First-principles data

## Mo (Im-3m), randomly placed Pt atoms on Mo sites, 3.0 per 100 lattice sites
r2SCAN on PBEsol geometries results
approximate percentage of the projected density of states at EF on Mo atoms: 95 %
approximate percentage of the projected density of states at EF on Pt atoms: 5 %

## Rh (Fm-3m, cubic), Ag randomly substituted for Rh, 12.0 per 100 lattice sites
r2SCAN on PBEsol geometries results
approximate percentage of the projected density of states at EF on Rh atoms: 96 %
approximate percentage of the projected density of states at EF on Ag atoms: 4 %

## Ir (Fm-3m, cubic), Zn randomly substituted for Ir, 2.9 per 100 lattice sites
r2SCAN on PBEsol geometries results
approximate percentage of the projected density of states at EF on Ir atoms: 100 %
approximate percentage of the projected density of states at EF on Zn atoms: 0.0 %